{"compound": "FeB₂ (iron diboride)", "space_group": "Pmmn", "method": "r²SCAN", "net magnetic moment μ [μB/atom]": 0.0}
{"compound": "CaRhH₃", "space_group": "Pm3̄m", "method": "PBEsol", "shear modulus [GPa]": 54, "elastic modulus [GPa]": 140}
{"compound": "Ti₃Ru₂OsP₃", "space_group": "Cm", "method": "r2SCAN+rVV10", "compression modulus [GPa]": 243}
{"compound": "DySF (dysprosium sulfide fluoride)", "space_group": "P4/nmm", "method": "an independent-particle absorption spectrum (r2SCAN+rVV10, shifted to HSE06's gap)", "remark": "4f levels left out", "theoretical blueshift of the optical absorption onset from the electronic band gap [eV]": 0.46, "birefringence at a wavelength of 589 nm": 0.246, "index of refraction n for 589 nm light": 2.43}
{"compound": "Ca₃BiTe₂", "space_group": "P3̄m1", "method": "r2SCAN+rVV10, from the Fermi surface", "⟨ω_p⟩ [eV]": 2.54}
{"compound": "MgCoIn2", "space_group": "P42/mnm", "system": "(101) surface, no spin", "method": "PBEsol", "surface energy σ [J/m^2]": 1.1}
{"compound": "Cu6Ge19O32", "space_group": "P2/m", "method": "r²SCAN", "formation energy from the elements [eV/atom]": -1.5}
{"compound": "Ho₆ReO₁₂", "space_group": "P2₁/c", "system": "temperature: 300", "method": "r²SCAN", "r2SCAN BTE 4ph share of heat-carrying phonon scattering at T = 300 K [%]": 25.2, "phonon mean free path at 50% cumulative lattice thermal conductivity at 300 K (BTE, r2SCAN) [nm]": 11.3}
{"compound": "Na₂BeF₄ (sodium fluoroberyllate)", "space_group": "Ama2", "system": "(100) face", "method": "r²SCAN", "surface energy σ [J/m^2]": 0.4}
{"compound": "Ru₃IrSb₉Te₃", "space_group": "R3", "system": "temperature: 300, grain: 50", "method": "Boltzmann equation in r2SCAN", "isotropic average of the lattice thermal conductivity tensor at 300 K (Boltzmann transport, r2SCAN meta-GGA) [W m-1 K-1]": 12.24, "κ_lat along the lowest-conductivity axis (T = 300 K, BTE, r²SCAN) [W m-1 K-1]": 12.04, "lattice thermal conductivity anisotropy ratio κ_max/κ_min at 300 K (BTE, r2SCAN)": 1.05, "mean phonon Γ/ω at 300 K (r2SCAN BTE) [%]": 0.25, "relative coherence contribution to the lattice thermal conductivity at 300 K (BTE, r2SCAN) [%]": 0.70, "r²SCAN κ_l,avg at T = 300 K and grain size d = 50 nm [W m-1 K-1]": 3.6}
{"compound": "Al3BS6", "space_group": "Pc", "method": "r²SCAN", "TDDFT absorption depth at 30.4 nm [nm]": 297.8, "TDDFT absorption depth at 58.4 nm [nm]": 19.4, "R(30.4 nm) from TDDFT [%]": 0.25, "R(58.4 nm) from TDDFT [%]": 10.7}
{"compound": "ZnPt3O7", "space_group": "Pmn21", "method": "r2SCAN+U", "crystal density [g/cm^3]": 10.62, "decomposition energy (negative if stable) [meV per atom]": 14}
{"compound": "Fe₃GeTe₂ (FGT)", "space_group": "P6₃/mmc", "method": "r²SCAN", "shear modulus [GPa]": 17, "elastic modulus [GPa]": 44}
{"compound": "Mg2Mo3O8", "space_group": "P63mc", "system": "(10-13) surface", "method": "r2SCAN+U", "remark": "may be polar", "surface energy σ [J/m^2]": 1.4}
{"compound": "SeO₂ (selenium(IV) oxide)", "space_group": "Pna2₁", "method": "r2SCAN+rVV10", "formation energy from the elements [eV/atom]": -0.7, "expt.": "SeO2 (P42/mbc): formation enthalpy -230 kJ/mol, or -0.795 eV/atom (298 K)"}
{"compound": "SrPtO₂", "space_group": "Pmmm", "system": "(100) face", "method": "r²SCAN", "surface energy σ [J/m^2]": 0.6}
{"compound": "CsHgP", "space_group": "Cmcm", "system": "temperature: 300", "method": "Boltzmann equation in PET-MAD, on a structure that the potential relaxed and DFT didn't", "orientationally averaged κ_ph at T = 300 K from the BTE with MLIP force constants [W m-1 K-1]": 0.81, "largest eigenvalue of the κ_l tensor at 300 K (MLIP + BTE) [W m-1 K-1]": 1.11, "Boltzmann-transport lattice thermal conductivity κ_l along the poorest-conducting direction at 300 K from a machine-learned force field [W m-1 K-1]": 0.47, "max-to-min anisotropy ratio of the phonon thermal conductivity at 300 K from BTE calculations with a machine-learned force field": 2.34, "κ_L,avg (300 K, isotopically pure, BTE, MLIP) [W m-1 K-1]": 0.81, "mean frequency-normalised phonon linewidth at 300 K from MLIP-based Boltzmann transport [%]": 4.75}
{"compound": "W₃C (tritungsten carbide)", "space_group": "R3̄c", "method": "r²SCAN", "shear modulus [GPa]": 83, "elastic modulus [GPa]": 231}
{"compound": "TlNi₃ScHf₃Te₈", "space_group": "Cm", "method": "HSE06", "theoretical E_gap with SO coupling [eV]": 0.38}
{"compound": "Cu₃Hf₂Nb₂O₁₂", "space_group": "Pn3̄", "method": "r2SCAN+U with the gap of HSE06, with independent particles", "film extinction coefficient at 193 nm": 1.54, "n_film(193 nm)": 2.19}
{"compound": "CoIrSb₆", "space_group": "C2/m", "method": "r²SCAN", "shear modulus [GPa]": 66, "elastic modulus [GPa]": 163}
{"compound": "P2O5", "space_group": "C2/c", "system": "(10-1) surface", "method": "PBEsol", "surface energy σ [J/m^2]": 0.6}
{"compound": "Tl₂Zn₃Se₄", "space_group": "Ibam", "system": "temperature: 300", "method": "Boltzmann equation in PET-MAD, on a structure that the potential relaxed and DFT didn't", "mean frequency-normalised phonon linewidth at 300 K from MLIP-based Boltzmann transport [%]": 14.46}
{"compound": "CrHfSbO6", "space_group": "P-31c", "system": "(2-1-14) surface", "method": "r2SCAN+U", "surface energy σ [J/m^2]": 1.6}